DFT results

r2SCAN+rVV10 run on SiO2(101) (α-cristobalite, 4.9 single silanols/nm²), gain peak (mostly the O-H stretch of OH bonded to Hf) in the infrared difference spectrum (after less before, reacting groups only, field normal to the surface, 20 cm-1 line width) of the step Hf-O-H* + SiH(NMe2)3 → Hf-O-SiH(NMe2)2* + HNMe2 (earlier: HfCl4 binds at O-H and loses Cl as HCl, then H2O replaces the grafted group's Cl with OH, releasing HCl (three times)), 1.6 nm² surface cell (remark: such values missed their lab check in r2SCAN+rVV10; the product may have lower forms) finished: harmonic wavenumber = 3894 cm-1